Computed values

WMoN4H4 [P-6m2] by r²SCAN+rVV10 → E_f -0.57 eV per atom
Au2Mo4S9 [P21, #4] by HSE06+D3 → E_f -0.72 eV per atom
InSn2Te2Br [Cmcm, #63] by r²SCAN+rVV10 → E_f -0.40 eV per atom
BaSr5V2O8(AsO4)2 [P-1, #2] by r²SCAN → E_f -2.82 eV per atom
Pb2Mn3O8 [C2/m, #12] by r²SCAN+U+rVV10 → E_f -1.72 eV per atom
Pr6Dy9H4O15F11 [Cm] by r²SCAN → E_f -3.69 eV per atom
β-Ag2Te [P21/c, #14] by r²SCAN+rVV10 → E_f -0.08 eV per atom [experiment: formation enthalpy = -36 kJ/mol, or -0.124 eV/atom (298.15 K)]
CrNbO4 [I41md, #109] by HSE → E_f -2.59 eV per atom
Hf2(CN2)N2 [P-3m1, #164] by r²SCAN+rVV10 → E_f -1.36 eV per atom
SrNb2O3 [I4/mmm, #139] by r²SCAN → E_f -2.51 eV per atom
TlTi6O4N4 [P-1, #2] by r²SCAN → E_f -2.30 eV per atom
Zr2Be2I [P63/mmc, #194] by r²SCAN → E_f -0.41 eV per atom
Ag2HgGeSeS3 [Cm, #8] by HSE → E_f -0.30 eV per atom
FeVSi2O6 [C2/c] by r²SCAN+U → E_f -2.62 eV per atom
As2S3 [P21/c, #14] by HSE06+D3 → E_f -0.15 eV per atom [experiment: formation enthalpy = -91.6 kJ/mol, or -0.19 eV/atom (orpiment, 298.15 K)]
SrBi3Te4 [Pm-3m] by r²SCAN+rVV10 → E_f -0.54 eV per atom
Sc8Si5 [I4/mcm, #140] by r²SCAN → E_f -0.75 eV per atom
Na2Al2Te3S [Cmcm, #63] by r²SCAN → E_f -0.94 eV per atom
CaInN [Cmcm] by r²SCAN+rVV10 → E_f -0.80 eV per atom
Nd3Y2Ge3 [P63/mcm, #193] by r²SCAN → E_f -0.86 eV per atom
Ag2Ni2Mo3O12 [P212121, #19] by r²SCAN+U → E_f -1.56 eV per atom
NiAs-type NbS by r²SCAN → E_f -1.07 eV per atom
GeSe [Cmcm, #63] by r²SCAN+rVV10 → E_f -0.21 eV per atom [experiment: GeSe (Pnma): formation enthalpy = -50.3 kJ/mol (298.15 K)]
SrNiO2 [Cmcm], no spin by r²SCAN → E_f -2.08 eV per atom